Calculated properties

| Crystal | Symmetry | Case | Method | Result |
|---|---|---|---|---|
| hP12-WB2 | P63/mmc | Ga substituting for B (site 2 of 3), 1 in 32 | DFT (r2SCAN) | density of states within about 0.4 eV of the Fermi level 0.265 states/eV per atom |
| HfZr$_{2}$Co | Cmc2$_{1}$, #36 | - | OFR2 | density of states within about 0.4 eV of the Fermi level 1.208 states/eV per atom |
| ZrSHCl | R3m, #160 | neutral point defect V$_\text{S}$, supercell size: 28 atoms | r²SCAN+D3(BJ) | calculated widest gap near the Fermi level 1.460 eV; calculated gap between filled and empty levels 0.672 eV |
| Ga$_{3}$AlN$_{3}$P | R3m, #160 | point defect C$_\text{N}$, 1/12 substitution | HISS | calculated gap between filled and empty levels 1.251 eV; net spin moment of the cell 1 μB; largest spin moment on one atom 0.437 μB |
| Tl$_{2}$ZrBr$_{6}$ | C2/m, #12 | (001) surface plane, 12.2 Å thick film | HSE12 | electron affinity 3.5 eV |
| Sc$_{3}$ZnGa$_{3}$Ge$_{2}$ | P$\bar{6}$2m, #189 | - | DFT-PBEsol | density of states within about 0.2 eV of the Fermi level 0.461 states/eV per atom; shear modulus (Hill average) 45.82 GPa; Young's modulus (Hill average) 117.8 GPa; elastic constant C11 149.1 GPa; elastic constant C12 69.10 GPa; elastic constant C13 57.07 GPa |
| Rb$_{2}$MnI$_{6}$ | Fm$\bar{3}$m, #225 | (111) surface plane, 12.8 Å thick film | HISS | electron affinity 6.1 eV |
| LiNiSO$_{4}$F | P$\bar{1}$, #2 | - | r²SCAN-L | calculated widest gap near the Fermi level 2.332 eV; calculated gap between filled and empty levels 2.332 eV |